Simulation summary

formula  symmetry  method  electron band mass [m_0]
PmBiO₄  C2/c  r2SCAN  0.40
Sr₂Bi₂O₂Te₃  C2/m  r²SCAN+rVV10  0.35
Na₂SnGeBr₆  R3  r²SCAN+rVV10  0.89
HgGeI₄  C2/m  r²SCAN+rVV10  0.49
BiThNSe₂  P4/nmm  r²SCAN+rVV10  0.19
Pr2GaSbO7  Imma  r2SCAN  0.36
FeAs₄  C2/m  r2SCAN  0.40
TlAgZrF₆  P312  r2SCAN  0.79
Ba2GaAsO  P21/m  r²SCAN+rVV10  0.23
Li₂FeV(PO₄)₂(OH)₂  P-1  r²SCAN+U  17.00
RbK₂VBr₆  R3  r²SCAN+U+rVV10  16.00
Ga2Te2S  Cc  r²SCAN+rVV10  0.39
RbHgRuBr₆  P312  r²SCAN+rVV10  4.10
Rb3NaV2Cl9  C2/m  r²SCAN+U+rVV10  15.00
CoIrF₆  R-3  r²SCAN+U  16.00
C₁₄H₁₆N₂O₅S  P-1  r²SCAN+rVV10  21.00
Au₂HfTe₃  C2/m  r²SCAN+rVV10  0.51
Sr₂CdBiSb  Cmc2₁  r²SCAN+rVV10  0.11
SrCaZn₂As₃  C2/m  r2SCAN  0.33
Sr₃CaTe₄  Cmmm  r²SCAN+rVV10  0.37
CdSeO3  Pnma  r2SCAN  0.87
C₁₆H₁₅N₃O₂S  P-1  r²SCAN+rVV10  1.90
HoBi2O4Br  P4/mmm  r2SCAN  0.27
CuCrZrS4  Cm  r2SCAN  0.71
Rb3CmV2O8  P-3m1  r2SCAN  2.00
FrBaSbS₄  P2₁/m  r²SCAN+rVV10  0.76
Ba4MnN4  P-1  r2SCAN  0.92
Li₂Ni₂PtO₆  C2/m  r²SCAN+U  1.60
Sr₃SiO₅  I4/mcm  r2SCAN  0.47
Na₄RuH₆  R-3c  r2SCAN  0.73
Li₃NiAl₂O₆  P-1  r²SCAN+U  6.90
pyrochlore Tb₂Ru₂O₇  -  r2SCAN  1.30